Computed values

## NbPtSi–Si(001) interface
r2SCAN with HSE06 band edges results
remark: this method failed its lab check
ΦBn: 0.78 eV
ΦBp: 0.34 eV

## Si–Si₁₋ₓGeₓ (x = 0.8125) heterointerface, (001) orientation, at the in-plane lattice constant of Si₀.₂₁₈₇₅Ge₀.₇₈₁₂₅
HSE06+SOC results
electron barrier from Si into Si₀.₁₈₇₅Ge₀.₈₁₂₅: 0.765 eV
hole barrier from Si into Si₀.₁₈₇₅Ge₀.₈₁₂₅: -0.444 eV
theoretical bandgap of Si: 0.610 eV
theoretical bandgap of Si₀.₁₈₇₅Ge₀.₈₁₂₅: 0.931 eV

## crystalline Mg on amorphous HfO2
r²SCAN results
remark: a learned potential made the glass; this method failed its lab check
effective metal work function: 3.329 eV

## GaSb–AlₓGa₁₋ₓSb (x = 0.3125) heterointerface, (001) orientation, at the in-plane lattice constant of InAs
HSE06+SOC results
electron barrier from GaSb into Al₀.₃₁₂₅Ga₀.₆₈₇₅Sb: 0.249 eV
hole barrier from GaSb into Al₀.₃₁₂₅Ga₀.₆₈₇₅Sb: 0.136 eV
theoretical bandgap of GaSb: 0.610 eV
theoretical bandgap of Al₀.₃₁₂₅Ga₀.₆₈₇₅Sb: 0.996 eV

## Se solute in Au at 850 K
r²SCAN results
Gibbs free energy of grain boundary segregation: -0.461 eV
E_seg,min: -0.642 eV
misfit volume ΔV: 5.258 Å3

## rhombohedral CdCl₂(0001)/orthorhombic Ba₂ZnSb₂(110)
r2SCAN+rVV10 results
work of separation: 0.30 J m-2
shortest nearest-neighbour distance across the interface: 3.21 Å
interface dipole: 1.69 eV

## In0.625Al0.375As/InAs0.4375P0.5625 on In0.8125Al0.1875As(001)
HSE06+SOC results
electron barrier from In₀.₆₂₅Al₀.₃₇₅As into InAs₀.₄₃₇₅P₀.₅₆₂₅: -0.231 eV
hole barrier from In₀.₆₂₅Al₀.₃₇₅As into InAs₀.₄₃₇₅P₀.₅₆₂₅: 0.061 eV
theoretical bandgap of In₀.₆₂₅Al₀.₃₇₅As: 0.997 eV
theoretical bandgap of InAs₀.₄₃₇₅P₀.₅₆₂₅: 0.826 eV

## amorphous Y0.7Ge0.3O1.65 on GaN
r²SCAN results
remark: a learned potential made the glass
mass density of the insulator: 4.659 g/cm³
optical dielectric constant of the insulator: 3.392

## Al₃Fe/a-ZrO₂ stack
r²SCAN results
remark: a learned potential made the glass
electrode work function (WF) after interface cleavage: 4.119 eV
unrelaxed interfacial separation energy per unit area: 2.097 J m-2

## Hf₃Rh₅–GaSb(001) interface
r2SCAN with HSE06 band edges results
remark: this method failed its lab check
ΦBn: 0.34 eV
ΦBp: 0.19 eV

## tetragonal Cu₂CdGeSe₄(001) on a tetragonal ZnGeAs₂(100) substrate
r2SCAN+rVV10 with HSE06 band edges results
hole barrier from Cu₂CdGeSe₄ into ZnGeAs₂: -0.99 eV
electron barrier from ZnGeAs₂ into Cu₂CdGeSe₄: -1.18 eV

## cubic MgSe(100) on a hexagonal ZnO(112̄0) substrate
r2SCAN+rVV10 with HSE06 band edges results
hole barrier from MgSe into ZnO: 1.28 eV
electron barrier from ZnO into MgSe: 1.29 eV

## cubic Ir(111)/cubic V₃Sn(111)
r2SCAN+rVV10 results
work of separation: 5.55 J m-2
shortest nearest-neighbour distance across the interface: 2.42 Å
contact potential difference: 1.61 eV

## Ti₃SiC₂(0001)/4H-SiC(0001) contact with Al replacing Si at the interface, 3.05×10¹⁴ per cm²
HSE results
remark: a lone dopant may differ; an idealized interface; the same calculation in r2SCAN failed its lab check on Si and Ge
electron barrier change due to interface doping, ΦBn(doped) − ΦBn(clean): 1.20 eV

## P-6m2 WC(10-11) on Pnma Sn2S3(001)
r2SCAN+rVV10 results
shortest nearest-neighbour distance across the interface: 2.33 Å
interface dipole: -1.02 eV

## CaSi₂–AlGaN₂(0001̄) interface
r²SCAN results
interfacial energy: 0.11 J m-2

## Sn(100) on top of Mg₂SiO₄(100)
r2SCAN+rVV10 results
interface spacing: 2.58 Å

## Tl–GaN(0001) interface
r²SCAN results
interfacial energy: 1.57 J m-2

## amorphous Y0.7Ca0.3O1.35 on GaN
r2SCAN with hybrid band edges results
remark: a learned potential made the glass
hole barrier height: 0.795 eV

## RuSn/a-Al₂O₃ stack
r²SCAN results
remark: a learned potential made the glass; this method failed a lab check: effective work function on HfO₂
effective metal work function: 4.369 eV

## fcc Cu(100)/fcc Al(100)
r2SCAN+rVV10 results
work of separation: 3.21 J m-2
shortest nearest-neighbour distance across the interface: 2.41 Å
contact potential difference: 0.28 eV

## Cr₃Si/a-HfO₂ stack
r²SCAN results
remark: a learned potential made the glass
electrode work function (WF) after interface cleavage: 4.201 eV
unrelaxed interfacial separation energy per unit area: 1.918 J m-2

## AlₓGa₁₋ₓN (x = 0.1875)–AlₓGa₁₋ₓN (x = 0.9375) heterointerface, (0001) orientation, at the in-plane lattice constant of AlN
HSE06+SOC results
electron barrier from Al₀.₁₈₇₅Ga₀.₈₁₂₅N into Al₀.₉₃₇₅Ga₀.₀₆₂₅N: 1.072 eV
theoretical bandgap of Al₀.₁₈₇₅Ga₀.₈₁₂₅N: 3.693 eV
theoretical bandgap of Al₀.₉₃₇₅Ga₀.₀₆₂₅N: 5.474 eV

## crystalline Y/a-Al₂O₃ stack
r²SCAN results
remark: a learned potential made the glass
electrode work function (WF) after interface cleavage: 3.194 eV
unrelaxed interfacial separation energy per unit area: 4.246 J m-2

## double perovskite Ca₃WO₆(101̄)/cubic MgSe(100)
r2SCAN+rVV10 results
work of separation: 1.06 J m-2
shortest nearest-neighbour distance across the interface: 1.92 Å
interface dipole: 0.29 eV

## a-SiO₂/largely crystalline HfO₂ stack with a dipole layer of 75% Zr/25% Lu oxide
r²SCAN results
remark: a learned potential made the glass
threshold voltage shift: -0.093 V
extra thickness: 2.593 Å
(E − E_crystalline oxide) per cation: 0.369 eV

## Au on AlP(110)
r²SCAN results
interfacial energy: 0.67 J m-2

## ZrNCl homobilayer
r2SCAN+rVV10 results
remark: this method failed a lab check: normal stiffness
normal stiffness per unit area: 48.8 GPa/nm

## pyrochlore Bi₂Ru₂O₇(110)/tetragonal AlInP₂(100) [zincblende (110)]
r2SCAN+rVV10 results
shortest nearest-neighbour distance across the interface: 1.65 Å
interface dipole: -1.40 eV

## β-Mo₂N(001)/tetragonal SrTiN₂(001) interface
r2SCAN+rVV10 with HSE06 band edges results
remark: this method failed a lab check: a barrier's change between two metals on one substrate
ΦBn: 0.12 eV
ΦBp: 1.80 eV

## Ta₃Fe/a-ZrO₂ stack
r²SCAN results
remark: a learned potential made the glass
electrode work function (WF) after interface cleavage: 4.017 eV
unrelaxed interfacial separation energy per unit area: 3.557 J m-2

## Pm-3n Nb3Ge(110) on F-43m CdTe(110)
r2SCAN+rVV10 with HSE06 band edges results
remark: this method failed a lab check: a barrier's change between two metals on one substrate
ΦBn: 0.03 eV
ΦBp: 1.26 eV